Simulation summary

- HfTaS2Se2 (C2/m): LAK computed E_gap 0.00 eV
- Zn₄MgS₄Se (Imm2, no. 44): AM05 heat of formation -0.82 eV per atom
- Ag₃Ta (P6̄m2, no. 187): PET-OMat-S (machine-learned potential) C44 25.20 GPa, Hill-averaged Poisson ratio 0.388, speed of sound (longitudinal, polycrystalline) 3.501 km/s, aggregate shear-wave velocity VS 1.498 km/s, Debye characteristic temperature from elastic data 192.8 K
- GeS₂ (P4₁2₁2, no. 92): HSE computed minimum vertical band gap 3.462 eV, direction-averaged hole mass mh (harmonic mean) 0.920 m₀